Crystal, System, Method, Remark, "In 3d chemical shift in binding energy, referenced to the average of all In sites in the defect-free film [eV]"
non-crystalline In-Ga oxide of metal composition In:Ga = 1:5, "In atom (neighbours O at 2.06, 2.10, 2.12, 2.15 and 2.33 Å; nearest metal Ga at 2.94 Å), defect-free, quenched sample 7", HSE06 ΔSCF on r2SCAN geometries, not checked against measurements; a learned potential made the glass, 0.13